First-principles data

We ran r²SCAN+rVV10 on r²SCAN geometries on cleavage along the (110) plane of cubic magnesium oxide (No. 225) (stepped cleavage surface, 4.20 Å × 5.93 Å surface cell) (remark: not checked against measurements) and found that its Griffith work of fracture after relaxation (both fracture surfaces together, lowest-energy structure identified by r2SCAN) is 4.12 J/m^2.
When cleavage through a sheet of Sb on Co sites in the (0001) plane of Co (P63/mmc) (4.78 Sb per nm² or 1 per 4 primitive cells of the plane, neutral cell, cut between atomic planes 1.98 Å apart) is calculated with RPBE on rescaled PBEsol geometries (remark: not checked against measurements), the relaxed W_sep (total for the two surfaces) is 2.22 J/m^2.
When brittle cleavage along a (111) sheet of Mg solutes occupying Al lattice sites in cubic aluminum (No. 225) (Mg areal density 3.63 nm⁻², i.e. 1 per 4 in-plane primitive cells, uncharged cell, interlayer spacing 2.30 Å at the cut) is calculated with r²SCAN+rVV10 on r²SCAN geometries (remark: not checked against measurements), the relaxed W_sep (total for the two surfaces) is 2.01 J/m^2.
When brittle cleavage along a (111) sheet of Al solutes occupying Cu lattice sites in cubic copper (No. 225) (Al areal density 4.52 nm⁻², i.e. 1 per 4 in-plane primitive cells, uncharged cell, interlayer spacing 2.06 Å at the cut) is calculated with RPBE on rescaled r²SCAN geometries (remark: not checked against measurements), the relaxed W_sep (total for the two surfaces) is 2.17 J/m^2.
We ran PBEsol on rescaled r²SCAN geometries on brittle cleavage along a (0001) sheet of Ca solutes occupying Ru lattice sites in hexagonal ruthenium (No. 194) (Ca areal density 3.95 nm⁻², i.e. 1 per 4 in-plane primitive cells, uncharged cell, interlayer spacing 2.13 Å at the cut) (remark: not checked against measurements) and found that its relaxed W_sep (total for the two surfaces) is 3.79 J/m^2.
When decohesion at a (100) layer of interstitial hydrogen atoms in cubic molybdenum (No. 229) (10.07 H atoms/nm² (1 per primitive in-plane cell), charge-neutral supercell, cleaved between atomic layers 1.58 Å apart) is calculated with PBEsol on rescaled r²SCAN geometries (remark: not checked against measurements; may be of another magnetic state; may depend on the slab's thickness), the relaxed W_sep (total for the two surfaces) is 5.28 J/m^2.
When cleavage along the (311) plane of cubic titanium nitride (No. 225) (stepped fracture surface, in-plane cell vectors of 5.18 and 5.98 Å at 107° to each other) is calculated with r²SCAN (remark: not checked against measurements; r2SCAN probably overstates the clean faces' magnetism), the Griffith work of fracture after relaxation (both fracture surfaces together, lowest-energy structure identified by r2SCAN) is 4.91 J/m^2.
We ran PBEsol on rescaled r²SCAN geometries on cleavage along the (111) plane of cubic tantalum carbide (No. 225) (stepped fracture surface, in-plane cell vectors of 6.31 and 6.31 Å at 60° to each other) (remark: not checked against measurements) and found that its Griffith work of fracture after relaxation (both fracture surfaces together, lowest-energy structure identified by r2SCAN) is 6.89 J/m^2.